DFT-PBEsol run on monoclinic Sc3CrN4 (P2/c) finished: magnetic moment per atom = 0.0 Bohr magnetons per atom
r2SCAN+rVV10 run on tetragonal CoZr4N5 (I4/m), spins ferromagnetic finished: magnetic moment per atom = 0.2 Bohr magnetons per atom
LDA+SOC run on trigonal Li2ThAs2 (P-3m1) finished: hole effective mass m_h* harmonically averaged over directions = 0.411 m0
DFT (r2SCAN) run on monoclinic ordered Ba0.5Sr0.5ZrAs2O8 (C2/m), +3.6% shear strain between [010] and [001] finished: mean nearest-neighbour (NN) spacing = 1.800 Å, min. Sr–1NN distance = 2.648 Å, longest center-to-vertex distance in the Sr coordination polyhedron = 2.680 Å
hybrid DFT (HSE06) run on Li2SnF6 (P321), +1% biaxial strain in the (10-10) plane finished: calculated band-gap energy = 8.0 eV
DFT (LDA) run on triclinic C6H4ClNO2 (P-1), at 1.5 GPa finished: calculated lowest direct bandgap = 3.190 eV
PET-MAD-S 1.6+D3(BJ) (machine-learned potential) run on cinnabar (mercury(II) sulfide) (P3_221), +1.5% shear strain between [1-100] and [11-20] finished: strain energy E_s = 0.228 meV atom⁻¹, τ = 0.212 GPa
rVV10 run on Zr4SeS5Te2 (P1) finished: formation energy per atom = -1.4 eV atom⁻¹